{"formula": "clean Cu(110) surface after uptake of 5.6 I atoms/nm²", "case": "0.72 nm² cell", "xc": "r2SCAN+rVV10", "remark": "from a provisional projection", "⟨ICOHP⟩ of I–Cu bonds, added I bound to 5 Cu [eV]": -0.70, "mean BO(I–Cu) by ICOBI, added I bonded to 5 Cu": 0.12}